{"formula": "NiSc2O4", "sg": "P-1", "xc": "r²SCAN+U", "remark": "the magnetic order is undecided", "net magnetic moment μ [Bohr magnetons per atom]": 0.3}
{"formula": "monoclinic La5P3Te", "sg": "Cm", "xc": "HSE06", "net magnetic moment μ [Bohr magnetons per atom]": 0.0}
{"formula": "rhombohedral LuCu3CrTc3O12", "sg": "R-3", "xc": "r²SCAN+U", "net magnetic moment μ [Bohr magnetons per atom]": 0.1}
{"formula": "orthorhombic CaNb3O6", "sg": "Immm", "xc": "r2SCAN", "net magnetic moment μ [Bohr magnetons per atom]": 0.0}
{"formula": "hexagonal CoIr", "sg": "P63/mmc", "xc": "r2SCAN", "net magnetic moment μ [Bohr magnetons per atom]": 1.3}
{"formula": "monoclinic NaGaCr2O4", "sg": "P21/m", "xc": "r²SCAN+U", "net magnetic moment μ [Bohr magnetons per atom]": 0.0}
{"formula": "tetragonal Zr3Cu5", "sg": "I4/mmm", "xc": "r2SCAN", "net magnetic moment μ [Bohr magnetons per atom]": 0.2}
{"formula": "orthorhombic Sc2Fe3Si3", "sg": "Cmmm", "xc": "r2SCAN", "remark": "the magnetic order is undecided", "net magnetic moment μ [Bohr magnetons per atom]": 0.0}